First-principles data

## gas-phase dissociation GeH2(OMe)⁺ → GeH2⁺ (as loosely held pieces) + OCH3
ωB97M-V//ωB97X-D3(BJ) results
remark: not checked against measurements
0 K dissociation energy: 4.00 eV

## breakup of the free negative ion SiFBr2⁻ into SiFBr⁻ and Br fragments
ωB97M-V//ωB97X-D3(BJ) results
remark: not checked against measurements
0 K dissociation energy: 4.12 eV

## gas-phase dissociation NbH5⁺ (rearranged) → NbH4⁺ (rearranged) + H
ωB97M-V//ωB97X-D3(BJ) results
remark: not checked against measurements
0 K dissociation energy: 2.31 eV

## gas-phase dissociation TaF4(NHMe)⁺ → TaF3(NHMe)⁺ + F
ωB97M-V//ωB97X-D3(BJ) results
remark: not checked against measurements
0 K dissociation energy: 3.47 eV

## breakup of the free negative ion MnO3Cl⁻ into MnO3⁻ and Cl fragments
ωB97M-V//ωB97X-D3(BJ) results
remark: not checked against measurements; unsure, as CCSD(T) disagrees; the double hybrid and the other functionals disagree
0 K dissociation energy: 2.42 eV

## unimolecular decomposition of the isolated, weakly bound GeF4(NH3)⁻ complex to GeF4⁻ and NH3
ωB97M-V//ωB97X-D3(BJ) results
remark: not checked against measurements
0 K dissociation energy: 0.28 eV

## the gas-phase dissociation MgH(vinyl)⁻ → MgH + C2H3⁻
ωB97M-V//ωB97X-D3(BJ) results
remark: not checked against measurements
0 K dissociation energy: 2.51 eV

## gas-phase dissociation Mo(iPrCp)H⁺ → MoH⁺ + iPrCp
ωB97M-V//ωB97X-D3(BJ) results
remark: not checked against measurements; a ground state's spin is unsure
0 K dissociation energy: 4.54 eV

## Hf(SH)4⁺ → SH⁺ + Hf(SH)3 (gas phase)
ωB97M-V//ωB97X-D3(BJ) results
remark: not checked against measurements
0 K dissociation energy: 5.29 eV

## gas-phase dissociation SiH3(OSiMe3)⁺ → SiH3⁺ + OSiMe3
ωB97M-V//ωB97X-D3(BJ) results
remark: not checked against measurements
0 K dissociation energy: 4.15 eV

## gas-phase dissociation WCp(CO)2(NO)⁺ → W(CO)2(NO)⁺ + Cp
ωB97M-V//ωB97X-D3(BJ) results
remark: not checked against measurements
0 K dissociation energy: 5.18 eV

## the gas-phase dissociation GaHCl2⁺ → GaHCl⁺ + Cl
ωB97M-V//ωB97X-D3(BJ) results
remark: not checked against measurements
0 K dissociation energy: 0.91 eV

## gas-phase dissociation VO(OMe)⁻ → VO + OCH3⁻
ωB97M-V//ωB97X-D3(BJ) results
remark: not checked against measurements
0 K dissociation energy: 3.77 eV

## MgBr + Br⁺ dissociation channel of isolated MgBr2⁺
ωB97M-V//ωB97X-D3(BJ) results
remark: not checked against measurements
0 K dissociation energy: 5.41 eV

## the gas-phase dissociation WCl5(C2H4)⁺ → WCl5⁺ + C2H4
ωB97M-V//ωB97X-D3(BJ) results
remark: not checked against measurements; far from the other functionals
0 K dissociation energy: 0.57 eV

## the gas-phase dissociation iPrOH⁺ → CH3CH(CH2)OH + H⁺, parent molecule: isopropanol
ωB97M-V//ωB97X-D3(BJ) results
remark: not checked against measurements
0 K dissociation energy: 7.95 eV